TaMoNiAl (F-43m), +0.75% uniaxial strain along [001] | DFT-HSE06 | density of electronic states g(E) within roughly 0.2 eV on either side of the Fermi level 0.054 states/eV per atom
HgIn4Sb4Te (#160) | PET-OMat-S (machine-learned potential) | bulk modulus 36 GPa
Ag2CuPO4 (#1), uniaxial strain ε = -0.8% along [001] | DFT-HSE06 | volume 13.2 Å3/atom
Ag7Cu3 (C2/m), at 4 GPa | DFT-r2SCAN | density of electronic states g(E) within roughly 0.2 eV on either side of the Fermi level 0.252 states/eV per atom
C3H8ClNO4 (#14) | rVV10 (remark: doubtful) | orientationally averaged effective hole mass (harmonic average) 5.505 m_0
D022 Mn3Ga (I4/mmm) | TASK (remark: not the ground state) | magnetic moment 2.49 μB per atom [experiment: saturation moment per atom 0.26 μB (D022)]
LiZrCoSi (#215) | HSE03 | theoretical band gap 0.00 eV
C2H6S2 (#19), +4.5% shear, axes [100] and [010] | r2SCAN+D3(BJ) | theoretical band gap 4.38 eV
YScSe2O6F2 (#6) | DFT-r2SCAN | me* 2.25 m_0
Ta2RhNi8 (C2/m) | DFT-r2SCAN | density of electronic states g(E) within roughly 0.4 eV on either side of the Fermi level 0.992 states/eV per atom
Hf2Cu2GeSiSb2 (#115) | DFT-PBEsol | density of electronic states g(E) within roughly 0.2 eV on either side of the Fermi level 0.214 states/eV per atom | shear modulus (VRH average) 51.41 GPa | modulus of elasticity (Hill average) 134.3 GPa | elastic constant C11 192.6 GPa | elastic constant C12 92.60 GPa | elastic constant C13 91.84 GPa
chromium diarsenide (CrAs2) (#34) | DFT-HSE06 | theoretical band gap 0.00 eV
rock salt cadmium sulfide | r2SCAN0 | theoretical direct gap Eg,dir 4.057 eV [experiment: CdS (wurtzite, P63mc): band gap 2.45 eV]
Ta2FeZn (#123) | DFT-r2SCAN | volume 15.0 Å3/atom
Ti2RuCoSb2 (#160) | DFT-HSE06 | theoretical band gap 0.00 eV
SrPtGa2Sn (#107), pressure: 10 GPa | DFT-r2SCAN | theoretical band gap 0.00 eV